Simulation summary

| Formula | Symmetry | Method | Remark | Result |
|---|---|---|---|---|
| rhombohedral lanthanum zirconium arsenide LaZrAs2 | R-3m | MACE-MPA-0 (machine-learned potential) | without LO-TO splitting | maximum zone-center phonon frequency (no LO-TO splitting) 197 cm⁻¹ |
| orthorhombic intermetallic Ta2Nb2Mo3Pt | Pmmm | HSEsol | - | average volume per atom 16.2 Å^3/atom |